formula & case & functional & remark & greatest recoil energy of any of the slab's Zn atoms [eV] \\
\hline
bare amorphous InGaZnO4 & one impact of a neutral 5 eV Cl atom, incident along the normal, aimed at a point 0.1 Å from the highest In atom, on a line that passes 1.69 Å from O at the top and 0.10 Å from In 1.2 Å below the top, slab at 0 K & r2SCAN molecular dynamics & one trajectory, not a mean; a learned potential made the glass & 0.10 \\